Simulation summary

unhydroxylated α-quartz SiO2(0001) terminated by siloxane bridges, one impact of a neutral 25 eV Kr atom, incident along the normal, aimed at a point 0.1 Å from the highest Si atom, on a line that passes 1.57 Å from O at the top and 1.51 Å from O 0.1 Å below the top, slab at 0 K, depths below the host's highest atom, negative above it
functional: r²SCAN molecular dynamics
remark: one trajectory, not a mean
kinetic energy carried by the projectile 1.3 fs into the trajectory: 25.03 eV
kinetic energy carried by the projectile 9.8 fs into the trajectory: 24.84 eV
kinetic energy carried by the projectile 18.4 fs into the trajectory: 23.36 eV
kinetic energy carried by the projectile 29.1 fs into the trajectory: 14.90 eV
kinetic energy carried by the projectile 35 fs into the trajectory: 6.65 eV
kinetic energy carried by the projectile 64.9 fs into the trajectory: 0.35 eV